{"compound": "a-Si26.3P4.6Al2O67.1", "method": "r²SCAN", "remark": "a learned potential made the glass", "static dielectric constant ε0": 4.01}
{"compound": "a-Si21.9Al11.6Ti1.8O64.7", "method": "r²SCAN", "remark": "a learned potential made the glass", "computed band gap including tail states [eV]": 3.89}
{"compound": "amorphous Si66Ca34 oxynitride with 17% N", "method": "r²SCAN+rVV10", "remark": "a learned potential made the glass", "mass density [g/cm^3]": 2.774, "Young's modulus E [GPa]": 87.3, "average cation coordination number": 4.75, "mean nearest-neighbour bond distance [angstrom]": 2.002, "energy of formation ΔEf [eV/atom]": -2.78}
{"compound": "a-Hf3.3Te30O66.7", "method": "r²SCAN+rVV10", "remark": "a learned potential made the glass", "mass density [g/cm^3]": 5.851, "Young's modulus E [GPa]": 49.5, "average cation coordination number": 4.17, "mean nearest-neighbour bond distance [angstrom]": 1.975, "energy of formation ΔEf [eV/atom]": -1.36}
{"compound": "amorphous W76Ta24", "method": "r²SCAN", "remark": "a learned potential made the glass", "mass density [g/cm^3]": 17.90, "mean coordination number ⟨r⟩": 12.9, "mean nearest-neighbour bond distance [angstrom]": 2.917, "energy of formation ΔEf [eV/atom]": 0.335}
{"compound": "a-Ba19.1Hf10.3Ta8.8O61.8", "method": "r²SCAN+rVV10", "remark": "a learned potential made the glass", "mass density [g/cm^3]": 6.788, "Young's modulus E [GPa]": 60.9, "average cation coordination number": 6.31, "mean nearest-neighbour bond distance [angstrom]": 2.431, "energy of formation ΔEf [eV/atom]": -3.37}
{"compound": "amorphous germanium-tellurium-selenium (11 at.% Ge, 23 at.% Te and 66 at.% Se)", "method": "r²SCAN+rVV10", "remark": "a learned potential made the glass", "mass density [g/cm^3]": 4.634, "Young's modulus E [GPa]": 15.1, "mean coordination number ⟨r⟩": 2.27, "mean nearest-neighbour bond distance [angstrom]": 2.470, "energy of formation ΔEf [eV/atom]": -0.00297}
{"compound": "a-La41.5O50.9N7.6", "method": "r²SCAN with HSE06's shift", "remark": "a learned potential made the glass", "computed optical band gap (Tauc) [eV]": 3.30, "index of refraction at 633 nm": 2.208}